First-principles data

rutile HfO2 (space group P42/mnm), at 9 GPa / PET-OMat-S (machine-learned potential) / ΔH relative to the CaF₂-type structure 31.76 meV per atom
NbO2 (space group I41/amd), at 6 GPa / WC (remark: doubtful: it includes the strain energy of another functional's geometry) / ΔH relative to the CaF₂-type structure -121.8 meV per atom
calcium fluoride (space group P4₂/mnm, tetragonal), at 2.5 GPa / rSCAN (remark: doubtful: it includes the strain energy of another functional's geometry) / ΔH relative to the CaF₂-type structure 123.2 meV per atom